{"formula": "N3NbTa3Zr2", "sg": "Cm", "case": "+1.5% biaxial strain in the (001) plane", "xc": "PBEsol", "density of states within about 0.2 eV of the Fermi energy [states/eV per atom]": 0.340, "strain-induced change in total energy [meV atom⁻¹]": 8.460, "average in-plane stress (σ_xx + σ_yy)/2 (tensile > 0) [GPa]": 6.477}
{"formula": "LaO6SbTi2", "sg": "Cm", "case": "at 4 GPa", "xc": "AM05", "density of states within about 0.2 eV of the Fermi energy [states/eV per atom]": 0.168}
{"formula": "GeSb2Se2Te2", "sg": "R-3m", "case": "at 2 GPa", "xc": "PBE", "density of states within about 0.2 eV of the Fermi energy [states/eV per atom]": 0.449}
{"formula": "AsKSn", "sg": "P6_3/mmc", "xc": "revPBE", "remark": "doubtful", "density of states within about 0.2 eV of the Fermi energy [states/eV per atom]": 0.525}
{"formula": "HfWN2", "sg": "P-6m2", "xc": "revTPSS", "density of states within about 0.2 eV of the Fermi energy [states/eV per atom]": 0.162, "Fermi velocity averaged over the Fermi surface [10⁵ m/s]": 2.684}
{"formula": "C2CrTi", "sg": "R-3m", "xc": "PBE", "remark": "doubtful", "density of states within about 0.2 eV of the Fermi energy [states/eV per atom]": 0.505, "Fermi velocity averaged over the Fermi surface [10⁵ m/s]": 2.762}
{"formula": "PdCoOS", "sg": "R3m", "xc": "PBEsol", "remark": "doubtful", "density of states within about 0.2 eV of the Fermi energy [states/eV per atom]": 0.396}
{"formula": "TiTaCSi", "sg": "R3m", "case": "on the lattice of ZrTaCSi", "xc": "PBE", "density of states within about 0.2 eV of the Fermi energy [states/eV per atom]": 0.768, "Fermi velocity averaged over the Fermi surface [10⁵ m/s]": 3.517}